Computed values

G-phase Ti6Ni7Al16, neutral V(Ti) defect, 29-atom cell
functional: BEEF-vdW
DOS near EF (about ±0.4 eV): 0.503 states/eV per atom

ordered Ta0.5Nb0.5C in P-3m1, No. 164
functional: optB88-vdW
remark: doubtful
DOS near EF (about ±0.4 eV): 0.393 states/eV per atom

La2ZnO2 in I4/mmm, No. 139, neutral V(Zn) defect, 25-atom cell
functional: SOGGA11
DOS near EF (about ±0.4 eV): 0.583 states/eV per atom

trigonal BaSi2 in P-3m1, neutral Si-on-Ba antisite, 27-atom cell
functional: HSE06
DOS near EF (about ±0.4 eV): 0.220 states/eV per atom

ZrFe6P4 in P-6m2, No. 187, neutral Fe(P) defect (9-fold site), 33-atom cell
functional: HSE06
DOS near EF (about ±0.4 eV): 0.232 states/eV per atom

Ir3Si in I4/mcm, No. 140, In(Ir) defect (13-fold site), 1 in 24
functional: optB86b-vdW
DOS near EF (about ±0.4 eV): 0.565 states/eV per atom

Sr2Pt4Ga3Sb in P-4m2, neutral Pt vacancy (site 1 of 3), 30-atom cell
functional: PBEsol
DOS near EF (about ±0.4 eV): 0.404 states/eV per atom

MnRh3Zn4 in P4/mmm, No. 123, neutral Mn(Zn) defect (next to 8 Rh and 6 Zn), 32-atom cell
functional: r2SCAN
DOS near EF (about ±0.4 eV): 0.469 states/eV per atom
spin polarisation near the Fermi level: -1.16 %
net spin magnetic moment per cell: 20.21 μ_B
max. atomic spin moment ms: 3.953 μ_B

SnGe2Si2C in Cm, No. 8
functional: LDA
DOS near EF (about ±0.4 eV): 0.178 states/eV per atom

Mg6Sn5Bi in C2/m, No. 12
functional: optB86b-vdW
DOS near EF (about ±0.4 eV): 0.419 states/eV per atom

Mg11YCu in C2/m, Li substituting for Mg (next to 1 Cu, 9 Mg and 2 Y), 9.09% Li
functional: MS-B86bl
DOS near EF (about ±0.4 eV): 0.493 states/eV per atom

Sc2IrAl in P4/mmm, No. 123, neutral V(Al) defect, 32-atom cell
functional: r2SCAN
DOS near EF (about ±0.4 eV): 0.491 states/eV per atom

MgHfCuZn in F-43m, No. 216, neutral V(Mg) defect, 32-atom cell
functional: HSE06
DOS near EF (about ±0.4 eV): 0.315 states/eV per atom

Au2Ag7Sn3 in Amm2, No. 38
functional: PBEsol
remark: doubtful
DOS near EF (about ±0.4 eV): 0.314 states/eV per atom

Ti5MoC4Si2 in P3m1, No. 156
functional: HSE03
DOS near EF (about ±0.4 eV): 0.258 states/eV per atom

Sr2Ag4SbAs3 in C222, No. 21, Sn(As) defect (8-fold site), 1 in 9
functional: HISS
DOS near EF (about ±0.4 eV): 0.195 states/eV per atom

MnTa2S4Se2 in P3m1, No. 156
functional: r2SCAN
remark: not the ground state
DOS near EF (about ±0.4 eV): 0.416 states/eV per atom
spin polarisation near the Fermi level: -0.49 %
max. atomic spin moment ms: 3.359 μ_B

CsUTiTe5 in Pmma, neutral Cs vacancy, 32-atom cell
functional: PBEsol
DOS near EF (about ±0.4 eV): 0.962 states/eV per atom
spin polarisation near the Fermi level: 57.57 %
net spin magnetic moment per cell: 6.738 μ_B
max. atomic spin moment ms: 1.631 μ_B

Zr3Pt3Al2Ga in Amm2, No. 38
functional: PBEsol
DOS near EF (about ±0.4 eV): 0.413 states/eV per atom

Ta2MoPd in P4/mmm, No. 123, vanadium dopant on a molybdenum site, 1 in 8
functional: r2SCAN+rVV10
DOS near EF (about ±0.4 eV): 0.791 states/eV per atom

In3CuAl3Ge2 in P-62m, No. 189
functional: PBEsol+D3(BJ)
DOS near EF (about ±0.4 eV): 0.371 states/eV per atom
GH: 24.86 GPa
VRH Young's modulus: 67.49 GPa
elastic constant C11: 106.6 GPa
elastic constant C12: 73.32 GPa
elastic constant C13: 58.68 GPa

MoCu3Se4 in P-43m, S substituting for Se, 1 in 16
functional: r2SCAN
DOS near EF (about ±0.4 eV): 0.722 states/eV per atom

Mn5PtNi6 in Pmmm, No. 47, neutral V(Ni) defect (next to 6 Mn, 4 Ni and 2 Pt), 24-atom cell
functional: PBEsol
DOS near EF (about ±0.4 eV): 1.010 states/eV per atom
spin polarisation near the Fermi level: 19.25 %
net spin magnetic moment per cell: 41.96 μ_B
max. atomic spin moment ms: 3.491 μ_B

W5Cr3N8 in P3m1, No. 156, Ti(Cr) defect (site 1 of 3), 16.7% Ti
functional: r2SCAN
DOS near EF (about ±0.4 eV): 0.397 states/eV per atom
spin polarisation near the Fermi level: 14.42 %
net spin magnetic moment per cell: 10.17 μ_B
max. atomic spin moment ms: 1.822 μ_B

TaV3B4 in Cm, No. 8
functional: TASK
DOS near EF (about ±0.4 eV): 0.285 states/eV per atom

CaRh2Al2 in P4/nmm, No. 129
functional: r2SCAN
DOS near EF (about ±0.4 eV): 0.359 states/eV per atom

Co2CuSi2 in P4/mbm, No. 127
functional: vdW-DF3-opt1
DOS near EF (about ±0.4 eV): 0.334 states/eV per atom

Ca3PdZn8 in C2/m, No. 12, Cd(Ca) defect (16-fold site), 1 in 9
functional: r2SCAN+SOC
DOS near EF (about ±0.4 eV): 0.365 states/eV per atom

NbCoSi in P-62m, No. 189
functional: PBEsol
DOS near EF (about ±0.4 eV): 0.859 states/eV per atom

SrPt2CuGa in I-4m2, No. 119
functional: r2SCAN+D3(BJ)+SOC
DOS near EF (about ±0.4 eV): 0.415 states/eV per atom

SrPdPO5 in C2/c, No. 15, Ir(Pd) defect, 1 in 4
functional: HISS
DOS near EF (about ±0.4 eV): 0.001 states/eV per atom
net spin magnetic moment per cell: 1 μ_B
max. atomic spin moment ms: 0.357 μ_B

SrAgSi in P63/mmc, Ba substituting for Sr, 1 in 8
functional: r2SCAN+SOC
DOS near EF (about ±0.4 eV): 0.671 states/eV per atom